Computed values

With HSE06+rVV10 on r2SCAN+rVV10 geometries, we obtain for one Bi atom on free-standing monolayer h-BN with a single B vacancy (remark: not checked against measurements; the saddle is unconfirmed; assumes that the spin changes freely) an energy barrier for passing through the monolayer from the landing site of 7.06 eV. With r2SCAN+rVV10, we obtain for one Cu atom on free-standing monolayer 1H-WS2 with O in place of one S of the upper face (remark: not checked against measurements) an energy barrier for penetration through the sheet from above, measured from the landing site of 4.63 eV and a penetration barrier from below, relative to the landing site of 4.74 eV. With r2SCAN+rVV10, we obtain for single Co atom on freestanding monolayer h-BN with a tetravacancy (one B and its three nearest neighbours missing) (remark: not checked against measurements; the atom falls into the opening, which then holds it; leaving the opening costs more) an energy barrier for passing through the monolayer from the landing site of 0.00 eV. With rev-vdW-DF2 on r2SCAN+rVV10 geometries, we obtain for one Ca atom on free-standing monolayer 1H-MoS2 with two neighbouring empty S columns (remark: not checked against measurements; assumes that the spin changes freely) an energy barrier for passing through the monolayer from the landing site of 3.86 eV.